First-principles data

We ran LAK on r2SCAN geometries on a Ga atom (bonded to 5 O; 2.56 Å from the defect) at interstitial H (charge +1; as a hydroxyl; nearest metals Ga at 2.6 Å, In at 2.6 Å, Zn at 2.6 Å, Zn at 2.9 Å and Ga at 3.2 Å) in a-InGaZnO4 (remark: such values missed their lab check; a learned potential made the glass; includes a lasting rearrangement of the glass) and found that its ⁷¹Ga quadrupole coupling constant (C_Q) is -15.7 MHz.